## C_O near the a-HfO₂/a-InGaZn₄O₇ interface, 6.2 Å from interface 1 on the amorphous InGaZn₄O₇ side
HISS results
remark: one site in one model; shallow levels aren't counted; includes a wider rearrangement of the stack
stable defect charge from VBM to CBM of amorphous InGaZn₄O₇: 6 e